Simulation summary

PET-OMat-S (machine-learned potential) run on lithium iron nitride (Ibam, No. 72), -1% strain applied along the [010] axis finished: strain energy per atom = 0.611 meV atom⁻¹, longitudinal stress in uniaxial tension (+) or compression (−) = -2.154 GPa
PET-MAD-S 1.6 (machine-learned potential) run on SrPbHfTiO6 (Pmm2, No. 25), under uniaxial strain of -3.6% in the [100] direction, other dimensions fixed finished: strain energy per atom = 16.17 meV atom⁻¹, longitudinal stress in uniaxial tension (+) or compression (−) = -11.15 GPa
PBE run on GaIn5N6 (P3m1, No. 156), +3% biaxial (11-20) strain at constant perpendicular cell length finished: strain energy per atom = 23.16 meV atom⁻¹, avg. in-plane stress (+ = tension) = 7.746 GPa
PET-MAD-S 1.6 (machine-learned potential) run on W4MoCAs4 (P3m1, No. 156), -2.25% biaxial (11-20) strain at constant perpendicular cell length finished: strain energy per atom = 27.08 meV atom⁻¹, avg. in-plane stress (+ = tension) = -13.76 GPa
PET-MAD-S 1.6 (machine-learned potential) run on Na6SnWO8 (P2), +2.4% biaxial strain in the (001) plane, other dimensions held finished: strain energy per atom = 8.039 meV atom⁻¹, avg. in-plane stress (+ = tension) = 4.177 GPa
r2SCAN+rVV10 run on Mo4SSeTe6 (P3m1), +1.6% biaxial strain in the (0001) plane, other dimensions held finished: strain energy per atom = 6.182 meV atom⁻¹, avg. in-plane stress (+ = tension) = 2.622 GPa
rev-vdW-DF2 run on germanium tetrabromide (P2_1/c, No. 14), under biaxial strain of +3% in the (001) plane finished: strain energy per atom = 2.365 meV atom⁻¹, avg. in-plane stress (+ = tension) = 0.337 GPa
SevenNet-0 (machine-learned potential) run on Sn3GeSi2N8 (Pm, No. 6), under biaxial strain of -0.8% in the (010) plane finished: strain energy per atom = 1.688 meV atom⁻¹, avg. in-plane stress (+ = tension) = -2.389 GPa
PBEsol run on Zn2SeTe (P2), +1.2% biaxial strain in the (100) plane finished: strain energy per atom = 2.199 meV atom⁻¹, avg. in-plane stress (+ = tension) = 1.279 GPa
rigid-ion Morse (force field) run on kyanite (Al2SiO5) (P-1, No. 2), -1.5% strain applied along the [001] axis finished: strain energy per atom = 1.613 meV atom⁻¹, longitudinal stress in uniaxial tension (+) or compression (−) = -3.834 GPa
SCAN run on Mg2AsI (R3m, No. 160), under uniaxial strain of +3% in the [11-20] direction, other dimensions fixed finished: strain energy per atom = 5.155 meV atom⁻¹, longitudinal stress in uniaxial tension (+) or compression (−) = 1.726 GPa
MACE-MPA-0 (machine-learned potential) run on Lu4AlNbO10 (Cc), +4.5% biaxial strain in the (001) plane, other dimensions held finished: strain energy per atom = 33.01 meV atom⁻¹, avg. in-plane stress (+ = tension) = 6.780 GPa
PBEsol run on Cu2InGaO4 (P-3m1), +2.25% shear strain between [1-100] and [0001] finished: strain energy per atom = 0.435 meV atom⁻¹, shear stress = 0.504 GPa
PET-OMat-S+D3(BJ) (machine-learned potential) run on H12CuSnN2O6 (P-1, No. 2), under biaxial strain of -1.5% in the (100) plane finished: strain energy per atom = 1.112 meV atom⁻¹, avg. in-plane stress (+ = tension) = -1.553 GPa
GFN1-xTB (tight binding) run on Al2Ga4P3As3 (P1, No. 1), -2% strain applied along the [010] axis finished: strain energy per atom = 2.331 meV atom⁻¹, longitudinal stress in uniaxial tension (+) or compression (−) = -1.723 GPa
PBEsol run on TaNbP2 (Pmm2, No. 25), under biaxial strain of -1% in the (001) plane finished: strain energy per atom = 3.998 meV atom⁻¹, avg. in-plane stress (+ = tension) = -4.121 GPa
LDA run on InScN2 (P3m1, No. 156), +2% strain applied along the [1-100] axis finished: strain energy per atom = 2.363 meV atom⁻¹, longitudinal stress in uniaxial tension (+) or compression (−) = 2.756 GPa
Tersoff (force field) run on GeSi7 (C2/m, No. 12), under biaxial strain of -0.75% in the (010) plane finished: strain energy per atom = 1.393 meV atom⁻¹, avg. in-plane stress (+ = tension) = -1.493 GPa
SevenNet-0 (machine-learned potential) run on Nb2O5 (Cmmm), +1.6% uniaxial strain along [100], other dimensions held finished: strain energy per atom = 3.340 meV atom⁻¹, longitudinal stress in uniaxial tension (+) or compression (−) = 4.578 GPa
MACE-MPA-0 (machine-learned potential) run on Ta3Nb5N8 (P3m1), -1.6% biaxial strain in the (0001) plane finished: strain energy per atom = 14.03 meV atom⁻¹, avg. in-plane stress (+ = tension) = -13.12 GPa
PET-OMAD-S+D3(BJ) (machine-learned potential) run on ZrPtS4 (P2/m, No. 10), under biaxial strain of +0.75% in the (100) plane finished: strain energy per atom = 0.947 meV atom⁻¹, avg. in-plane stress (+ = tension) = 1.049 GPa
LDA run on alpha-alumina, under biaxial strain of -1.2% in the (0001) plane finished: strain energy per atom = 4.760 meV atom⁻¹, avg. in-plane stress (+ = tension) = -7.397 GPa
SevenNet-l3i5 (machine-learned potential) run on Zr2Al3C4 (P6_3/mmc, No. 194), under biaxial strain of +1% in the (11-20) plane finished: strain energy per atom = 2.727 meV atom⁻¹, avg. in-plane stress (+ = tension) = 3.554 GPa
rev-vdW-DF2 run on cubic strontium stannate (Pm-3m, No. 221), -1% strain applied along the [001] axis finished: strain energy per atom = 1.073 meV atom⁻¹, longitudinal stress in uniaxial tension (+) or compression (−) = -2.485 GPa
vdW-DF-C09 run on stage-2 LiC12, +1.2% strain applied along the [1-100] axis (remark: doubtful: it includes the strain energy of another functional's geometry) finished: strain energy per atom = -4.178 meV atom⁻¹
CHGNet 0.3.0 (machine-learned potential) run on NiCo3Si8 (Cmmm, No. 65), under biaxial strain of -1.6% in the (010) plane finished: strain energy per atom = 1.973 meV atom⁻¹, avg. in-plane stress (+ = tension) = -1.697 GPa
PBEsol run on K3TaNb2O9 (Cm), +2% biaxial strain in the (001) plane finished: strain energy per atom = 5.110 meV atom⁻¹, avg. in-plane stress (+ = tension) = 3.436 GPa
MEAM (force field) run on Mn3Fe9Co4 (Pmmm, No. 47), under uniaxial strain of +1.5% in the [001] direction, other dimensions fixed finished: strain energy per atom = 1.884 meV atom⁻¹, longitudinal stress in uniaxial tension (+) or compression (−) = 3.370 GPa
PBEsol run on Pb2HfNbO6 (P4/mmm, No. 123), under biaxial strain of +1.5% in the (001) plane (remark: doubtful) finished: strain energy per atom = 6.605 meV atom⁻¹
PBE run on Ba2OI2 (Cmmm, No. 65), under uniaxial strain of +2% in the [010] direction, other dimensions fixed finished: strain energy per atom = 1.207 meV atom⁻¹, longitudinal stress in uniaxial tension (+) or compression (−) = 0.610 GPa
PBEsol run on MgZn2O3 (P3m1), -1.5% biaxial strain in the (10-10) plane finished: strain energy per atom = 3.132 meV atom⁻¹, avg. in-plane stress (+ = tension) = -2.618 GPa
r2SCAN run on Si11GeN16 (P1, No. 1), -1% strain applied along the [001] axis finished: strain energy per atom = 1.274 meV atom⁻¹, longitudinal stress in uniaxial tension (+) or compression (−) = -3.585 GPa